Simulation summary

| Formula | Method | Remark | Amorphous limit of thermal conductivity (Cahill–Pohl) at 300 K [W/(m·K)] | Glass-limit thermal conductivity from Cahill's formula for T ≫ ΘD [W/(m·K)] | P-wave velocity VP [km s⁻¹] | Transverse sound velocity vt [km s⁻¹] |
|---|---|---|---|---|---|---|
| aluminum-titanium-oxygen glass (25 at.% Al, 12.5 at.% Ti and 62.5 at.% O) | r2SCAN+rVV10 | a learned potential made the glass | 1.3 | 1.7 | 7.43 | 3.91 |